Q: What does r2SCAN give for S substituting for As in In4N2AsSb (Pmm2) (1 in 4)?
A: The D(E) averaged from about 0.4 eV below to about 0.4 eV above E$_F$ is 0.219 states/eV per atom.

Task: estimate the optB88-vdW result for W2C (P-31m).
Answer: D(E) averaged from about 0.4 eV below to about 0.4 eV above E$_F$ 0.561 states/eV per atom

Task: estimate the optB88-vdW result for Se-site P (site 2 of 5) in Hf$_5$S$_3$Se$_5$Te$_2$ (P3m1) (1 in 15).
Answer: D(E) averaged from about 0.4 eV below to about 0.4 eV above E$_F$ 0.171 states/eV per atom

Q: What does PBEsol give for Ni substituting for Rh in MnRhSi (Pnma) (25% Ni)?
A: The D(E) averaged from about 0.4 eV below to about 0.4 eV above E$_F$ is 0.594 states/eV per atom, the spin polarization near the Fermi level is -29.54 %, the M$_{tot}$ per cell is 12.52 μ_B and the maximum atom-resolved spin moment is 3.176 μ_B.

Task: estimate the r2SCAN result for Ta-site Nb in C$_2$In$_2$TaTi$_3$ (P3m1) (1 in 4).
Answer: D(E) averaged from about 0.4 eV below to about 0.4 eV above E$_F$ 0.354 states/eV per atom

Q: What does HSE06 give for MgSc$_3$SnZr$_3$ (Pm)?
A: The D(E) averaged from about 0.4 eV below to about 0.4 eV above E$_F$ is 0.938 states/eV per atom and the mixing enthalpy with respect to P-6m2 MgZr$_6$Sn and P-6m2 MgSc$_6$Sn is 37.81 meV per atom.

Task: estimate the HSE06 result for HfN$_5$TiZr$_3$ (I4mm).
Answer: D(E) averaged from about 0.4 eV below to about 0.4 eV above E$_F$ 0.302 states/eV per atom

Q: What does HISS give for a neutral Mg vacancy defect in Ga$_2$MgY$_2$ (P4/mbm) (30-atom cell)?
A: The D(E) averaged from about 0.4 eV below to about 0.4 eV above E$_F$ is 0.555 states/eV per atom.

Q: What does HSE06 give for Ga-site Sn in Ga$_3$HfZn$_3$ (R-3m) (1 in 12)?
A: The D(E) averaged from about 0.4 eV below to about 0.4 eV above E$_F$ is 0.200 states/eV per atom.

Task: estimate the HSE06 result for a neutral Rh vacancy defect in Mg$_2$Rh (I4/mmm) (27-atom cell).
Answer: D(E) averaged from about 0.4 eV below to about 0.4 eV above E$_F$ 0.264 states/eV per atom

Q: What does r2SCAN+D3(BJ) give for W-site Ta (site 1 of 3) in NbSe$_7$TeW$_3$ (P3m1) (1 in 9)?
A: The D(E) averaged from about 0.4 eV below to about 0.4 eV above E$_F$ is 0.336 states/eV per atom.

Q: What does rev-vdW-DF2 give for Pt-site Bi in PtTe$_4$Ti (P-3m1) (1 in 4)?
A: The D(E) averaged from about 0.4 eV below to about 0.4 eV above E$_F$ is 0.534 states/eV per atom.

Q: What does HSEsol give for neutral interstitial S in La$_6$NS$_2$Se$_3$ (C2/m) (36-atom cell)?
A: The D(E) averaged from about 0.4 eV below to about 0.4 eV above E$_F$ is 0.307 states/eV per atom.

Task: estimate the HSE12 result for Zr-site Ta (next to 12 Co, 1 Nb and 3 Zr) in Co$_8$NbZr$_3$ (R3m) (16.7% Ta) (remark: doubtful: this method may have relaxed the cell to another structure than the given one).
Answer: D(E) averaged from about 0.4 eV below to about 0.4 eV above E$_F$ 0.621 states/eV per atom

Q: What does r2SCAN give for Al-site Cd (12-fold site) in ε-Al$_8$Fe$_5$ (1 in 16)?
A: The D(E) averaged from about 0.4 eV below to about 0.4 eV above E$_F$ is 0.419 states/eV per atom, the spin polarization near the Fermi level is -50.25 %, the M$_{tot}$ per cell is 17.29 μ_B and the maximum atom-resolved spin moment is 2.304 μ_B.

Q: What does r2SCAN give for a neutral Mo vacancy defect in Cr$_4$IrMo (F-43m) (24-atom cell)?
A: The D(E) averaged from about 0.4 eV below to about 0.4 eV above E$_F$ is 0.977 states/eV per atom.